Computed values

[HSE] Au2 Ba1 Ga1 (R-3m, no. 166): calculated band gap = 0.00 eV
[HSE] Mg2 S3 Te1 Zn2 (R3m, no. 160), +1.5% equibiaxial strain in (0001): calculated band gap = 1.32 eV
[HSE] C2 N4 Ta1 Zr5 (P-6m2, no. 187): calculated band gap = 0.00 eV
[HSE] CdHgZn2Se4 (R3m): calculated band gap = 1.00 eV